DFT (PBEsol) gives orthorhombic MoMn₅Ir₂ (space group No. 38) (biaxial ε∥ = -0.8%, (010) plane) a lattice parameter a of 4.060 Å, a b of 5.250 Å, a unit-cell parameter c of 8.924 Å, a D_calc of 13.19 g cm⁻³, a mean nearest-neighbour distance of 2.467 Å and a shortest center-to-vertex distance in the Mn coordination polyhedron of 2.424 Å. PET-OMat-S (machine-learned potential) predicts that orthorhombic Pd₃Zn₃Al₂ (space group No. 25) (at 3 gigapascals) has an atomic volume of 14.4 Å^3/atom.